Computed values

Mg2CdS2Se (space group Cmc21), (100) slab, film thickness 18.5 Å / r²SCAN+D4 / ionization potential (IP) 6.4 eV
BeCdSn2As4 (space group I-4), (100) slab, film thickness 14.5 Å / PBEsol / ionization potential (IP) 4.8 eV